La3Y (space group P63/mmc), Sr substituting for Y, 1 in 6; SevenNet-0 (machine-learned potential); energy of substitution 0.50 eV
Al12W2NbTi (space group I4/mmm), Nb(W)^0 center, 32 atoms/cell; DFT-PBE; near-Fermi-level density of states (DOS, window half-width ≈ 0.4 eV) 0.268 states/eV per atom
Ta2ZrC3 (space group P-3m1), N(C) center (site 2 of 4), substitution level 1/18; DFT-PBEsol; energy of substitution -1.65 eV
(110) TaZrC2 surface (space group P4/mmm), t_film = 6.9 Å; DFT-PBE; workfunction 3.30 eV
(100) Co5Ru surface (space group C2/m), t_film = 12.2 Å; DFT-PBEsol; workfunction 5.12 eV
NbTaCP (space group P-6m2); DFT-PBEsol; compression modulus 189 GPa
(11-20) MnCdSe2 surface (space group R3m), t_film = 8.6 Å; DFT-PBE; net magnetic moment μ 1.25 μB per atom
GaIn3As4 (space group Amm2), V(As)^0 center (next to 1 Ga and 3 In), 32 atoms/cell; DFT-PBEsol (remark: doubtful); net spin magnetization integrated over the cell 0.251 μ_B; largest atomic spin magnetic moment 0.018 μ_B